{"compound": "V_O–H pair near the orthorhombic Hf0.5Zr0.5O2(100)/amorphous SiO2 heterointerface", "system": "5.9 Å into the orthorhombic Hf0.5Zr0.5O2 from interface 1", "method": "r2SCAN", "remark": "one site in one model; a metastable level in HSE06; the passivant doesn't stay bonded at the defect; a nearby site is lower; a lower state of another sort isn't counted; its depth differs with its charge; the same calculation in HSE06 missed its lab check", "trap level Et(+3/+2) referenced to EV of orthorhombic Hf0.5Zr0.5O2 [eV]": 2.78}